YPt2Si (Pnma), (100) surface, 10.9 Å film by r²SCAN+SOC → electronic density of states near the Fermi level (within about 0.2 eV) 0.580 states/eV per atom
Ag1 Rh1 Ti4, (110) slab, about 8 Å thick, with Au for the outermost Rh by HSE06 → electronic density of states near the Fermi level (within about 0.2 eV) 0.425 states/eV per atom, spin polarization P close to the Fermi level 9.25 %, maximum atom-resolved spin moment 1.240 μB
Ag3Cu, (110) film, about 8 Å thick ({100} on the underlying cubic axes) by PBEsol (remark: doubtful) → electronic density of states near the Fermi level (within about 0.2 eV) 0.362 states/eV per atom
Al1 Au1 La1 (Imm2) by HSE12s → electronic density of states near the Fermi level (within about 0.2 eV) 0.478 states/eV per atom